Simulation summary

formula  space group  method  result
Sn2TeI2  No. 166  r2SCAN+rVV10  valence-band hole effective mass within the ab plane 0.24 m_0; c-axis hole mass m_h,c 0.62 m_0
SnVO(PO4)  P-1  r2SCAN+U  m_h* (2° from b) 0.81 m_0; hole effective mass at 8° from the a axis 12 m_0